Simulation summary

With DFT (r2SCAN), we obtain for AlGa2Zr [I-4m2, No. 119] a mean density of states in a window of roughly ±0.2 eV centred on EF of 0.273 states/eV per atom and a mean Fermi speed of 7.530 10⁵ m/s. Calculations on a (010)-oriented Co3FePd3 surface [Imm2, No. 44] (film thickness 8.9 Å) with hybrid DFT (HSE06) yield a mean density of states in a window of roughly ±0.2 eV centred on EF of 0.315 states/eV per atom, a spin polarization around the Fermi energy of -30.62 % and a largest local magnetic moment (spin contribution) of 3.495 μ_B. With DFT (LDA), we obtain for O5Sc4 [I4/m, No. 87] a mean density of states in a window of roughly ±0.2 eV centred on EF of 0.314 states/eV per atom. Calculations on a (001)-oriented CuSi4Zr2 surface [Cmcm, No. 63] (film thickness 5.5 Å) with EV93 yield a mean density of states in a window of roughly ±0.2 eV centred on EF of 0.557 states/eV per atom. Calculations on a (010)-oriented C4MoTi3 surface [C2/m, No. 12] (film thickness 4.6 Å) with DFT (r2SCAN) yield a mean density of states in a window of roughly ±0.2 eV centred on EF of 0.494 states/eV per atom. With DFT (LDA), we obtain for Al2ScSi2 [P-3m1, No. 164] a mean density of states in a window of roughly ±0.2 eV centred on EF of 0.379 states/eV per atom. Calculations on a (110)-oriented CrMoV2 surface [Fm-3m, No. 225] (film thickness 8.4 Å) with r2SCAN+rVV10 yield a mean density of states in a window of roughly ±0.2 eV centred on EF of 1.024 states/eV per atom. With hybrid DFT (HSE06), we obtain for a (100)-oriented Al5Sc2Zr surface [I4/mmm, No. 139] (film thickness 8.2 Å) a mean density of states in a window of roughly ±0.2 eV centred on EF of 0.333 states/eV per atom. Calculations on a (11-20)-oriented BaCaGaIr surface [R3m, No. 160] (film thickness 4.3 Å) with DFT (PBEsol) yield a mean density of states in a window of roughly ±0.2 eV centred on EF of 0.686 states/eV per atom. With BEEF-vdW, we obtain for a (10-10)-oriented AsCa surface [P-62m, No. 189] (film thickness 11.3 Å) a mean density of states in a window of roughly ±0.2 eV centred on EF of 0.280 states/eV per atom. Calculations on a (100)-oriented Ba2O surface [P4/nmm, No. 129] (film thickness 5.1 Å) with DFT (PBEsol) yield a mean density of states in a window of roughly ±0.2 eV centred on EF of 1.101 states/eV per atom. Calculations on the (100) surface of TiAl8 [I4/mmm] (8.6 Å film) with WC (remark: doubtful) yield a mean density of states in a window of roughly ±0.2 eV centred on EF of 0.652 states/eV per atom. Calculations on the (0001) surface of Mn3Co [P63/mmc] (7.8 Å film) with DFT (PBEsol) yield a mean density of states in a window of roughly ±0.2 eV centred on EF of 1.359 states/eV per atom. With DFT (LDA), we obtain for a (110)-oriented Al4NiZn surface [I41/amd, No. 141] (film thickness 8.2 Å) a mean density of states in a window of roughly ±0.2 eV centred on EF of 0.439 states/eV per atom. Calculations on a (101)-oriented MoW5 surface [P4/mmm, No. 123] (film thickness 12.0 Å) with r2SCAN+SOC yield a mean density of states in a window of roughly ±0.2 eV centred on EF of 0.611 states/eV per atom. With DFT (r2SCAN), we obtain for a (11-20)-oriented CuGa4Ni2Y surface [R-3m, No. 166] (film thickness 8.1 Å) (remark: doubtful) a mean density of states in a window of roughly ±0.2 eV centred on EF of 0.422 states/eV per atom.